Computed values

Compound & Space group & System & measured & Theory & Remark & Result \\
\hline
HgCu2S2Te & P3m1 & - & - & r²SCAN & - & ΔEf -0.14 eV per atom \\
GeSe & R3̄m & - & GeSe (Pnma): density 5.6 g/cm³ & r2SCAN+rVV10 & - & mass density 5.306 g/cm3; mean distance to the closest neighbouring atom 2.547 Å; unit cell dimension a 3.757 Å; c 23.28 Å; ⟨d⟩ from the Se site to its 3 NNs 2.547 Å \\
MoRbSeO₆ & P312 & - & - & WC & - & DOS within ~0.2 eV of EF 0.205 states/eV per atom \\
B5Bi2As2Sb & R3m & -1% biaxial strain in the (0001) plane & - & HSE & - & calculated minimum direct band gap 1.250 eV \\
Ca4Zn2SbAsBi2 & Cm & - & - & HSE & - & calculated E_gap 0.74 eV \\
AlSc₆N₇ & Immm & +1.6% equibiaxial strain in (001) & - & PET-OMAD-S (machine-learned potential) & - & lowest zone-center optical phonon frequency (negative if imaginary) -109.6 cm⁻¹ \\
Mo2WB6 & R-3m & - & - & r2SCAN+D3(BJ)-ATM+SOC & - & ΔEf -0.22 eV per atom \\
LiNaH₄O₂BrI & Pm & at a pressure of 8 GPa & - & DFT-LDA & without LO-TO splitting & highest Γ-point phonon frequency 3302 cm⁻¹ \\
PbTa2O6 & C2/m & - & - & HSE & - & electron effective mass 0.96 m₀ \\
MoNiGa & Imma & - & - & GGA-PBEsol & - & calculated E_gap 0.00 eV \\
BiOF & P6₃mc & - & BiOF (P4/nmm): band gap 3.6 eV (direct) & HSE & - & calculated minimum direct band gap 4.407 eV \\
CaNaAsO₄ & I4̄ & - & - & SevenNet-l3i5 (machine-learned potential) & - & lowest zone-center optical phonon frequency (negative if imaginary) 112.2 cm⁻¹ \\